Q: What does harmonic transition-state theory on rev-vdW-DF2 give for the reaction TaH3(Cp)* → TaH3* + (Cp)* on Si-terminated TaSi2(10-12) (remark: this method missed its lab check on barriers; the surface itself rearranges; a much lower path may exist; DFT didn't follow the whole path)?
A: The log10 of the forward rate constant in s⁻¹ (200 °C) is -13.4, the log10 of the forward rate constant in s⁻¹ (300 °C) is -8.9, the log10 of the forward rate constant in s⁻¹ (400 °C) is -5.7 and the log10 of the backward rate constant in s⁻¹ (300 °C, per site at unit coverages) is 2.9.

Task: estimate the harmonic transition-state theory on optB88-vdW//rev-vdW-DF2 result for the surface dissociation step Al(C<sub>2</sub>H<sub>5</sub>)Cl<sub>2</sub>* + * → Al(C<sub>2</sub>H<sub>5</sub>)Cl* + Cl* on Al/Ir-terminated IrAl(110) (remark: the same calculation in rev-vdW-DF2 missed its lab check on barriers).
Answer: log10 of the forward rate constant in s⁻¹ (200 °C) 9.2, log10 of the forward rate constant in s⁻¹ (300 °C) 9.9, log10 of the forward rate constant in s⁻¹ (400 °C) 10.3, log10 of the backward rate constant in s⁻¹ (300 °C, per site at unit coverages) 10.3 and log10 of the reaction probability per collision from the gas (300 °C) 0.0